Calculated properties

diamond (C), substitutional gallium atom, charge state -1
functional: PBEsol
interatomic separation r(Ga-C) for the 4 C atoms closest to Ga: 1.77 Å
radial force constant k_r between Ga and each of its 4 nearest C neighbours: 26.1 eV/Å²

gaseous (1,3-cyclohexadiene)(methylcyclopentadienyl)iridium (Ir(MeCp)(chd)), Ir atom (bonded to 9 C), isolated gas-phase molecule
functional: PBEsol ΔSCF on r2SCAN+rVV10 geometries
remark: its lab check passed, but lacked some of these elements; less sure for a transition metal in a compound
core-level Ir 4f7/2 binding-energy shift (relative to Ir bonded to 6 O in gaseous Ir(acac)3): -0.55 eV

dissociative ionization of gaseous CH3CHFCH3 to CH3CHF⁺ + CH3 + 2e⁻ by electron impact, parent molecule: 2-fluoropropane
functional: CCSD(T)//ωB97X-D3(BJ)
0 K thermochemical threshold energy: 11.78 eV

α-quartz SiO2, silicon-site arsenic next to an oxygen monovacancy, charge 0, spin 1/2, about C1 symmetry, nucleus: O with 2 Si at 1.62 to 1.63 Å, 1.63 Å from the atom with the most spin
functional: DD-PBE0 on HSE06 geometries
isotropic hyperfine interaction with the oxygen-17 nucleus: -71.5 MHz
uniaxial hyperfine constant b of the oxygen-17 nucleus (A∥ = a + 2b): -5.77 MHz
C_Q(¹⁷O): -5.63 MHz
N↑ − N↓ in the atom's Voronoi cell: 0.040 electrons

CH2CCHC on Al-terminated θ-CuAl2(001)
functional: rev-vdW-DF2
remark: this method missed its lab check; the surface itself rearranges
formation energy ΔE_f with respect to gaseous CH4 and H2: 4.85 eV

a-InGaZnO4, In atom (bonded to 6 O; 2.71 Å from the defect) at interstitial H (charge +1; as a hydroxyl; nearest metals In at 2.5 Å, In at 2.7 Å, In at 2.7 Å, Ga at 2.7 Å and Ga at 2.8 Å)
functional: r2SCAN
remark: not checked against measurements; a learned potential made the glass; without the cell's charged background, about 0.2 eV higher per unit of positive charge; with the core hole its sign may differ
initial-state indium 1s core-electron binding energy minus its mean value in the film without defects: 0.30 eV
initial-state indium 1s core-electron binding energy minus that of the same atom without the defect: 0.07 eV

amorphous In-Ga-Zn oxide (In:Ga:Zn = 2:3:1), Ga atom (neighbours O at 1.78, 1.80, 1.91 and 1.93 Å; nearest metal Ga at 2.95 Å; 4.72 Å from the defect) at an O vacancy (charge +1; the missing O was bonded to 1 In and 2 Ga; nearest metals Ga at 1.7 Å, In at 2.1 Å, Ga at 2.6 Å, Ga at 2.6 Å and Ga at 3.4 Å)
functional: HSE06 on r2SCAN geometries
remark: not checked against measurements; a learned potential made the glass; this method's Ga and In couplings were 30 to 70% too small in two measured radicals; the isotropic part lacks core polarization; this form is never the stable one in HSE06
isotropic hyperfine parameter for ⁶⁹Ga: 70.8 MHz
⁶⁹Ga hyperfine tensor principal component with the smallest absolute value: 67.5 MHz
principal ⁶⁹Ga hyperfine coupling constant of intermediate magnitude: 67.9 MHz
⁶⁹Ga hyperfine principal value (largest in magnitude): 76.9 MHz

H⁻ production by DEA to gas-phase LaH2(OH) with LaH(OH) as the neutral fragment
functional: PBE0-D3(BJ)//ωB97X-D3(BJ)
remark: not checked against measurements
0 K thermochemical threshold energy: 2.14 eV

isolated system of one neutral magnesium atom and one neutral tin atom, state: lowest found, energy reference: free atoms
functional: scalar-relativistic CCSD(T)
remark: not checked against measurements
two-body interaction energy at 1.2 Å separation: 45.30 eV
two-body interaction energy at 1.3 Å separation: 31.08 eV
two-body interaction energy at 1.4 Å separation: 21.73 eV
two-body interaction energy at 1.5 Å separation: 15.38 eV
two-body interaction energy at 1.6 Å separation: 10.89 eV
two-body interaction energy at 1.8 Å separation: 5.216 eV

gas-phase dissociative electron attachment e⁻ + YMe → Y + CH3⁻
functional: CCSD(T)//ωB97X-D3(BJ)
remark: not checked against measurements; an atom's spin-orbit lowering may be too small
0 K thermochemical threshold energy: 2.82 eV

Al (space group Fm-3m), Si_Al at the 1/2⟨110⟩ edge dislocation, Burgers vector b = 1/2⟨110⟩, ξ = ⟨112⟩, glide on (111), linear defect density of 1 per 9.8 Å
functional: r2SCAN on PBEsol geometries
remark: this method missed its lab check
binding energy to the dislocation (positive = attractive): 0.20 eV

hydroxylated m-HfO2(-111) with terminal and bridging OH coverages of 2.3 and 2.3 nm⁻², surface Hf atom (bonded to 6 O, and to I of the adsorbate; 1.9 Å below the adsorbate-free surface's top heavy atom; one of 2 alike) beside the adsorbed product of the step O-H* + HfI4 → O-HfI3* + HI, θ = 0.76 nm⁻²
functional: HSE06 ΔSCF on r2SCAN+rVV10 geometries
remark: its lab check passed, but had no case like this; the product may have lower forms; less sure for a transition metal in a compound
ΔBE(Hf 4f7/2) vs. the substrate peak: 0.05 eV

Cl at the Σ5 (001) twist grain boundary in fcc Rh, one solute atom per 0.72 nm²
functional: RPBE
remark: only its sign in r2SCAN was checked against measurements
Rice-Wang change in cleavage work per impurity atom (negative when embrittling), impurity at its minimum-energy site on either cleaved surface: -3.52 eV

a-In-Ga-O (cation ratio In:Ga = 1:1), In atom (with a share of the trapped electrons; neighbours O at 2.02, 2.16, 2.38 and 2.53 Å; nearest metal In at 2.94 Å; 1.75 Å from the defect) at an O vacancy (charge 0; the missing O was bonded to 4 In; nearest metals In at 1.7 Å, In at 2.1 Å, In at 2.5 Å, In at 2.6 Å and Ga at 3.8 Å)
functional: r2SCAN
remark: such values missed their lab check, which had only other elements; a learned potential made the glass; includes a lasting rearrangement of the glass
indium-115 quadrupolar coupling C_Q: -400 MHz
EFG tensor asymmetry: 0.45

Ti5Si3 (space group P63/mcm), vacancy-assisted platinum migration, substituting for Ti, as a complex with a vacant Ti site
functional: PBEsol on r2SCAN geometries
remark: not checked against measurements; a lower electronic state may exist
solute–vacancy binding energy (positive = attractive): 0.55 eV

strontium-doped HfO2 in the polar Pca2_1 phase, Sr on 3.12% of cation sites with compensating V_O on 1.56% of O sites, Hf31SrO63 SQS supercell, one configuration, matched to the polar phase's (001) plane at +3% biaxial strain, own lowest-energy orientation
functional: r2SCAN+rVV10
remark: not checked against measurements
relative energy with respect to the ferroelectric Pca2_1 film: -27.6 meV per formula unit

beta-Ga2O3 (space group C2/m), interstitial Zn
functional: r2SCAN with HSE06 band edges
remark: a further charge may be stable; a lower state may be missing
max. stable charge state q: 2 e
minimum stable charge q_min: 0.00 e

C54 TiSi2 (space group Fddd), titanium-site molybdenum
functional: PBEsol
remark: not checked against measurements
P_min, lowest principal value of the elastic dipole tensor P_ij (P > 0 for expansion): -2.8 eV
intermediate eigenvalue of the elastic dipole tensor (positive for lattice expansion): -2.4 eV
largest principal value of the elastic dipole tensor (positive for lattice expansion): -2.3 eV

the reaction TiBr3* → TiBr2* + Br* on N/Ti-terminated TiN(100)
functional: harmonic transition-state theory on r2SCAN+rVV10//rev-vdW-DF2
remark: the same calculation in rev-vdW-DF2 missed its lab check on barriers
log10(k_f/s⁻¹) at 200 °C: 4.6
log10(k_f/s⁻¹) at 300 °C: 6.0
log10(k_f/s⁻¹) at 400 °C: 7.0
log10 of the reverse rate constant in s⁻¹ at 300 °C, per site at unit coverages: 9.9

trigonal Te (space group P3121), substitutional nitrogen atom
functional: HSE06
remark: this method missed its lab check
max. stable charge state q: 0.00 e
minimum stable charge q_min: -1 e

the reaction TiI3* → TiI2* + I* on Si-terminated TiSi(210) (axes b < c < a)
functional: optB88-vdW//rev-vdW-DF2
remark: this method puts whole depositions too far uphill
reaction energy for separately adsorbed reactants and products: 0.56 eV

gas-phase reaction Hf(SMe)4 → Hf(SMe)3 + SMe
functional: PBE0-D3(BJ)
d(Hf-S) to the leaving ligand in the reactant: 2.402 Å
total Mayer-Wiberg bond order to the leaving ligand: 1.06
relaxed force constant of the bond that breaks: 198 N/m
total Bader charge of the departing ligand in the reactant complex: -0.55 e
electronic bond dissociation energy without fragment relaxation: 418 kJ mol⁻¹

Si adatom on Si-terminated fluorite NiSi2(311), bulk-truncated surface, most stable termination
functional: PBEsol + transition-state theory with r2SCAN vibrations
remark: the same calculation in r2SCAN missed its lab check on pure metals' adatoms; a lower path may exist; this ideal face wouldn't be stable in equilibrium
log10 of the defect diffusivity perpendicular to [0-11] in cm²/s at 300 °C: -11.9

Si2N2O (amorphous), one H2O molecule, site of lowest insertion energy in one supercell, nearest atom of the unperturbed glass 2.05 Å from its center, tightest contact O–Si 1.91 Å
functional: PBE0-D3(BJ) on r2SCAN+rVV10 geometries
remark: not checked against measurements; a learned potential made the glass; for the intact gas, which may also react with the glass
ΔE_sol (free gas → dissolved state, negative if exothermic): -0.58 eV